Calculated properties

Calculations on Hf3TeSe (Cmcm) with HSE12s (remark: doubtful: it includes the strain energy of another functional's geometry) yield an energy of mixing from Hf3Te2 and Hf3Se2 in the I4/mmm structure of 6.278 meV/atom.